Calculated properties

We ran r²SCAN on PBEsol geometries on a random distribution of interstitial nitrogen in scandium trialuminide (space group No. 221) (2.9 defects per 100 lattice sites) and found that its density of states at the Fermi level is 0.32 states/(eV atom).
When Ba on Hf's site in monoclinic HfO2 (space group P21/c) (net spin 0 μB at charge 0 and 1 μB at charge -1) is calculated with HSE06 (remark: one charge is never the lowest (negative U)), the E(0/−1) - E$_{VBM}$ is 1.65 eV and the E$_{CBM}$ - E(0/−1) is 4.07 eV.
We ran r²SCAN+rVV10 + SOC on substitutional O$_{2}$ on the N site in a freestanding h-BN monolayer (remark: the conduction band edge is a weakly bound state; such values missed their lab check) and found that its E$_{CBM}$ - E(+1/0) is 5.46 eV and its E$_{CBM}$ - E(0/−1) is 3.38 eV.
We ran rev-vdW-DF2//r²SCAN+rVV10 on the reaction Al(CH3)2* + F* + CH4(g) → Al(CH3)3* + HF(g) at a top Al atom (originally bonded to 3 F and 3 O) on α-Al$_{2}$O$_{3}$(0001) slab with a fluorinated surface holding 10.2 F per nm² (restructured surface, 1.37 nm² supercell) (remark: not checked against measurements; a state may be metastable; the starting site has a lower form; the surface has many rebuilt forms, and lower ones may exist) and found that its ligand uptake energy (negative = exothermic) is 2.11 eV.
When a free-standing 3.08 nm thick (100) film of Ir (space group Fm-3m) (16 atomic layers) is calculated with r2SCAN (remark: this method missed its lab check on elements' work functions), the work function Φ is 5.65 eV.
We ran r2SCAN on N on O's site in amorphous In-Ga-Zn oxide (In:Ga:Zn = 3:1:2) (at an O site originally bonded to Ga at 1.95 Å, In at 2.08 Å, In at 2.19 Å, In at 2.27 Å) (remark: a learned potential made the glass; not checked against measurements, and a related check on crystals missed; one site in one model) and found that its E(+1/−1) - E$_{VBM}$ is 0.76 eV.
We ran r2SCAN on an O atom (bonded to 1 In, 1 Ga and 1 Zn; 3.98 Å from the defect) at an O vacancy holding one H (charge -1; as H on metal; the missing O was bonded to 1 In, 1 Ga and 1 Zn; nearest metals Ga at 1.4 Å, In at 1.7 Å, Zn at 2.2 Å, Zn at 3.3 Å and In at 3.5 Å) in amorphous InGaZnO4 (remark: not checked against measurements; a learned potential made the glass; metals trap two of the electrons, and in HSE06 such forms are almost never as stable as charge +1; without the cell's charged background, about 0.2 eV higher per unit of positive charge; with the core hole its sign may differ) and found that its initial-state contribution to the O 1s binding energy shift from the average over O atoms in the defect-free film is -0.26 eV and its initial-state O 1s core-level shift (CLS) from the same atom's binding energy in the pristine structure is 0.06 eV.
When the gas-phase DI process e⁻ + Sn(OH)$_{2}$ → 2e⁻ + Sn(OH)⁺ + OH is calculated with B2GP-PLYP-D3(BJ)//ωB97X-D3(BJ) (remark: not checked against measurements), the thermochemical threshold E$_{th}$(0 K) is 10.76 eV.
When an O atom (in CH4InO; bonded to H and In; accepting an H bond from O) of the adsorbed product of the step O-InMe2* + H2O → O-InMe(OH)* + CH4 (earlier: InMe3 binds at O-H and loses Me as CH4) on α-cristobalite SiO$_{2}$(101) surface with 4.9 single silanol groups per nm² (surface concentration Γ = 0.61 nm⁻²) is calculated with PBEsol ΔSCF on r²SCAN+rVV10 geometries (remark: its lab check passed, but had no case like this; the product may have lower forms), the O 1s BE (vs. E$_{vac}$ of the adsorbate-free surface, one-point calibration to experiment) is 537.43 eV and the binding energy offset of the oxygen 1s photoemission peak from the substrate's own peak is -0.51 eV.
When a C atom (in CH3AlCl; bonded to 3 H and Al) of reacted AlMe2Cl (split into CH3AlCl (on Ni and Si) and CH3 (on Si)) on bare NiSi(010), in the setting Pnma, whose b is the shortest axis (coverage 0.89 per nm²) is calculated with RPBE ΔSCF on r²SCAN+rVV10 geometries (remark: its lab check passed, but had no case like this; the thin slab distorts; the surface is metastable, as it has a lower form; other products may be lower), the C 1s core-level binding energy (CLBE, Fermi-level reference, aligned to one measured peak) is 283.46 eV.
When Ni3Ti-type TiPd$_{3}$ (relaxed using the r2SCAN functional) is calculated with r²SCAN + SOC + Boltzmann transport with a constant mean free path (remark: the same calculation in r2SCAN missed its lab check), the ordinary low-field Hall coefficient R$_{H}$ for B ∥ a at 295 K (negative for electrons) is 1.83 ×10⁻¹⁰ m³/C, the initial slope dρ_H/dB of the ordinary Hall resistivity at 295 K for B ∥ c (negative if electron-like) is 16.8 ×10⁻¹⁰ m³/C and the direction-averaged ordinary low-field Hall coefficient R$_{H}$ at 295 K (negative for electrons) is 6.81 ×10⁻¹⁰ m³/C.
When a twin boundary on the (21-32) plane of hcp Re is calculated with PBEsol + Landauer transport (remark: the same calculation in r2SCAN missed its lab check), the resistance-area product is 1.16 fΩ m², the mean electron reflection probability is 58.3 % and the Landauer conductance per unit area is 0.5045 ×10¹⁵ S/m².
We ran RPBE on P_Mo at the (211) twin boundary in C11b MoSi$_{2}$ (areal solute density 1/0.85 nm⁻²) (remark: not checked against measurements) and found that its change in ideal work of separation per segregant atom, Rice-Wang thermodynamic model, segregant at its most favourable site on either fracture surface (negative if embrittling) is -2.43 eV.
When the C$_{i}$–Sb$_{Si}$ complex in diamond cubic silicon (charge +2, spin 1/2, about Cs symmetry, nucleus: Si with 1 C at 1.77 Å and 2 Si at 2.29 Å, 1.77 Å from the atom with the most spin) is calculated with HSE06, the atomic spin population (Voronoi partitioning) is 0.009 electrons, the PAW-sphere s spin population of the atom is -0.004 electrons, the local p-channel spin population (PAW-sphere projection) is -0.010 electrons and the integrated d spin density inside the atomic PAW sphere is 0.015 electrons.
When the reaction [MoF(H$_{2}$O)$_{5}$]²⁺(aq) + F⁻(aq) ⇌ [MoF$_{2}$(H$_{2}$O)$_{4}$]⁺(aq) + H$_{2}$O is calculated with r²SCAN-D4/SMD//B3LYP-D4 with no outer waters (remark: the same calculation in ωB97M-V/SMD missed its lab check; the method's mean absolute error on like measurements is 8.8 log units), the log stability constant (log₁₀ K) at 25 °C is 20.6.
We ran r²SCAN+rVV10//rev-vdW-DF2 on the reaction NO* → N* + O* on Ni(111) (remark: not checked against measurements) and found that its surface reaction energy ΔE, each adsorbate in its own cell is -1.31 eV.
We ran rev-vdW-DF2 on a 4-atom Sn cluster on graphene (lowest form found, unreacted with the surface) (remark: the same calculation in r2SCAN+rVV10 missed its lab check) and found that its energy gain per atom on clustering of isolated adatoms (positive if clustering is favourable) is 1.98 eV, its reaction energy for cluster(N) → cluster(N−1) + isolated adatom, all adsorbed is 3.25 eV and its energy required to break up into separate 2- and 2-atom clusters on the surface is 3.84 eV.
We ran r²SCAN+rVV10 on Ca-alloyed SrTiO$_{3}$ perovskite with 4 Ca on the Sr sublattice per 8 formula units ((110)-oriented film epitaxially constrained to the SrRuO$_{3}$ lattice, one special quasirandom structure, space group P1) (remark: not checked against measurements; functionals give different space groups; for one orientation of the dopants) and found that its greatest distance of any O atom from its ideal site is 0.39 Å.
When an O atom (neighbours In at 2.14 Å (which has 5 O), In at 2.19 Å (6 O), In at 2.23 Å (6 O), In at 2.26 Å (6 O); 2.36 Å from the defect) at an O vacancy (charge +2; the missing O was bonded to 2 In and 1 Ga; nearest metals In at 2.1 Å, Ga at 2.5 Å, In at 2.6 Å, In at 3.2 Å and In at 3.3 Å) in amorphous In-Ga oxide (In:Ga = 1:1) (1 eV broadening, energy scale calibrated to ZnO's measured peak) is calculated with LAK with a full core hole on r²SCAN geometries (remark: not checked against measurements; a learned potential made the glass; includes a lasting rearrangement of the glass), the O K-edge absorption cross section at the 1st of 4 peaks is 1.38 Mb, the O K-edge XAS peak cross-section (peak 2 of 4) is 0.68 Mb, the maximum cross-section of the 3rd of 4 peaks in the O K-edge absorption spectrum is 0.57 Mb and the O K-edge absorption cross section at the 4th of 4 peaks is 0.51 Mb.
We ran HSE06 on the point defect C$_{O}$ in beta-gallium oxide (space group No. 12) (lowest-energy structure taken separately for each charge) (remark: not checked against measurements) and found that its strain derivative of the defect formation energy, dE_f/dε, for biaxial tension in the (001) plane, q = +4, E$_{F}$ at the VBM is -148 meV/% and its dE^f/dε under [100] uniaxial tension, charge state +4, E$_{F}$ = E$_{V}$ is -51 meV/%.
We ran ωB97M-V//ωB97X-D3(BJ) on the gas-phase dissociation Si(vinyl)Cl⁻ → Si(vinyl) + Cl⁻ (remark: not checked against measurements) and found that its D(0 K) is 2.03 eV.
When the reaction Hf(OiPr)4 → C12H27HfO4* + H* (by C-H scission; Hf(OiPr)4 = tetraisopropoxohafnium) at a full inhibitor layer of aniline (bound by aniline → C6H6N* + ½ H2; 5.4 per nm²), less one molecule per cell, on clean Cu(111) (in-plane cell area 1.48 nm²) is calculated with r²SCAN+rVV10, the Bader partial charge on the reacting Cu atom in the transition-state structure is 0.19 e, the Bader partial charge on the reacting C atom in the transition-state structure is -0.20 e and the Bader partial charge on the reacting H atom in the transition-state structure is -0.15 e.
When Pd single atom on defective free-standing 1H-WSe$_{2}$ monolayer with one missing W atom is calculated with rev-vdW-DF2 on r²SCAN+rVV10 geometries (remark: the same calculation in r2SCAN+rVV10 missed its lab check), the E$_{ads}$ at the most favorable site, referenced to the isolated atom, positive for binding is 5.70 eV, the ΔE$_{TS}$ for atom permeation, referenced to the gas-phase atom is -5.66 eV, the energy of the lowest-energy site referenced to the adatom on the pristine sheet is -3.74 eV and the transition-state energy for passing through the sheet, relative to an adatom on the pristine sheet is -3.70 eV.
When the elementary step NH$_{3}$* → NH$_{2}$* + H* at the Co/Si-terminated (100) surface of CoSi is calculated with rev-vdW-DF2 (remark: not checked against measurements), the surface reaction energy ΔE, each adsorbate in its own cell is 0.07 eV.